Computed values

ZrPd2Si2 (space group Cmc21), neutral Zr vacancy, 30-atom cell, from the pure elements / rev-vdW-DF2 (remark: doubtful: it includes the strain energy of another functional's geometry) / formation energy 3.30 eV
Ni₃Rh (space group I4/mmm, #139), (100)-oriented surface, 5.3 Å film / HSE06 (remark: doubtful: the cells may be in different spin or electronic states, so their differences needn't come from the stated change) / magnetic moment 0.99 μB per atom
La2RuPt3As4 (space group P-4m2), neutral As vacancy (site 3 of 3), 30-atom cell / HSE06 / density of states within about 0.4 eV of the Fermi level 0.377 states/eV per atom
GaZnZr₂ (space group Fmmm, #69) / PBEsol / density of states within about 0.4 eV of the Fermi level 0.681 states/eV per atom